First-principles data

With DFT (r2SCAN), we obtain for MgZnO2 (Pmc21) with 6.25% of the Mg sites occupied by Ce (1.3×10²¹ cm⁻³) (neutral dopants arranged periodically in an ordered alloy, fixed undoped r2SCAN cell, without spin-orbit interaction) (remark: not checked against measurements; dopant states pin the Fermi level, so the carrier count is an estimate) a share of the conduction band edge on Ce of 3.4 % and a spin splitting of the conduction band edge (minority minus majority) of 0.016 eV.